Calculated properties

| formula | space group | functional | remark | ΔH_mix relative to BaSn3 (P63/mmc) and BaGe3 (P63/mmc) [meV/atom] |
|---|---|---|---|---|
| Ba2Sn5Ge | Amm2 | r2SCAN | doubtful: it includes the strain energy of another functional's geometry | 20.35 |
| SnBaGe2 | Cmcm | LDA (VWN) | doubtful: it includes the strain energy of another functional's geometry | 30.38 |